DFT (PBE) predicts that Ta₂LuLaO₈ in #5 (superlattice with a 1 + 1 repeat) has an avg. distance from Lu to its 8 NNs of 2.367 Å and an avg. distance from La to its 8 NNs of 2.480 Å.